Q: What does HSE06+D3(BJ) give for AgHSe (Aem2, orthorhombic) (biaxial ε∥ = +2%, (100) plane) (remark: doubtful: it relaxed to a cell whose proportions differ from the given one's by over 8%)?
A: The calculated band gap is 1.99 eV.

Task: estimate the PBEsol+D3(BJ) result for BrF5 (Cmc21) (remark: without LO-TO splitting).
Answer: top optical phonon 637 cm-1

Task: estimate the HSE06 result for La₂MgBaO₅ (Immm, orthorhombic).
Answer: calculated smallest direct gap 4.272 eV

Q: What does optB88-vdW give for Mg₂Cd₃Te₅ (R3m, rhombohedral) (remark: doubtful: it includes the strain energy of another functional's geometry)?
A: The energy of formation is -0.62 eV/atom.

Task: estimate the WC result for LiInCaS₃ (C2/m, monoclinic) (remark: doubtful: it includes the strain energy of another functional's geometry).
Answer: energy of formation -1.40 eV/atom

Task: estimate the r2SCAN result for SnCdLi₂Br₆ (R3, rhombohedral) (biaxial ε∥ = +1.5%, (10-10) plane).
Answer: energy relative to the unstrained cell 1.495 meV/atom and mean in-plane stress, positive in tension 0.572 GPa

Task: estimate the PBEsol result for monoclinic tungstic oxide (P2₁/c, monoclinic) (uniaxially strained by +3% along [010], zero transverse strain).
Answer: mean distance to the nearest neighbour 1.797 Å, shortest distance from W to its first shell of neighbours 1.787 Å and longest distance from W to its first shell of neighbours 2.102 Å

Q: What does OFR2 give for Sn₂CGe (P6₃mc, hexagonal) (-3.6% biaxial (10-10) strain at constant perpendicular cell length)?
A: The density of states within about 0.2 eV of the Fermi level is 0.166 states/eV per atom.

Q: What does optB88-vdW+SOC give for Ni₃CrS₄ (P-43m, cubic)?
A: The density of states within about 0.2 eV of the Fermi level is 1.084 states/eV per atom.

Task: estimate the HSE06 result for Al₂InNAs₂ (Imm2, orthorhombic) (biaxial ε∥ = -2.25%, (100) plane).
Answer: calculated band gap 1.05 eV

Q: What does PBEsol give for Au₂EuSrP₂ (Imm2, orthorhombic) (in the unit cell of SrCaAu₂P₂)?
A: The density of states within about 0.4 eV of the Fermi level is 1.267 states/eV per atom, the spin polarisation near the Fermi level is 87.89 % and the largest spin moment on one atom is 6.799 μB.

Task: estimate the r2SCAN result for AlCuW (Imma, orthorhombic).
Answer: density of states within about 0.2 eV of the Fermi level 0.287 states/eV per atom, Drude plasma energy (mean over directions) 3.269 eV and resistivity times mean free path, ρλ (mean over directions) 23.20 10⁻¹⁶ Ω m²

Task: estimate the r2SCAN result for InLaS₂ (P6₃/mmc, hexagonal).
Answer: mean electron mass 0.66 m_e

Q: What does r2SCAN give for SnAl₇Ba₂ (P-4m2, tetragonal) (in the unit cell of Ba₂Al₇Ge)?
A: The mean distance to the nearest neighbour is 2.849 Å and the mean distance from the Sn site to its 4 nearest neighbours is 2.751 Å.

Q: What does SCAN+rVV10 give for HfZrTi8Mn2 (P-1) (remark: doubtful: it includes the strain energy of another functional's geometry)?
A: The energy of mixing from ZrTi4Mn and HfTi4Mn in the C2/m structure is 0.468 meV/atom.

Task: estimate the r2SCAN result for Al₂GaN₃ (Imm2, orthorhombic) (at 3 GPa) (remark: without LO-TO splitting).
Answer: top optical phonon 749 cm-1

Q: What does HSE06 give for Zr2AuZn (Pmmm)?
A: The energy of formation is -0.36 eV/atom.

Q: What does LDA give for Ge3S3Se2Te (P3m1) (remark: doubtful: it includes the strain energy of another functional's geometry)?
A: The energy of formation is -0.19 eV/atom.

Q: What does SevenNet-0+D3(BJ) (machine-learned potential) give for CaC4Se4 (I41/amd)?
A: The lowest optical phonon at the zone centre (negative if imaginary) is -53.30 cm⁻¹.

Q: What does HISS+SOC give for LaScSe2 (P4/mmm) (on the lattice of YScSe2)?
A: The density of states within about 0.2 eV of the Fermi level is 0.476 states/eV per atom and the mean Fermi velocity is 7.673 10⁵ m/s.

Q: What does r2SCAN give for ZnSbO₂I (P2₁/m, monoclinic) (remark: doubtful: it relaxed to a cell whose proportions differ from the given one's by over 8%)?
A: The lowest optical phonon at the zone centre (negative if imaginary) is 26.06 cm⁻¹.

Q: What does r2SCAN give for AlNbO4 (F-43m)?
A: The mean electron mass is 2.38 m_e.

Q: What does DSH give for CaSrO₂ (P4/mmm, tetragonal) (at 2 GPa)?
A: The calculated smallest direct gap is 6.474 eV.

Q: What does r2SCAN give for Bi₂Ni₂YMg (P-3m1, trigonal) (remark: without LO-TO splitting)?
A: The top optical phonon is 239 cm-1.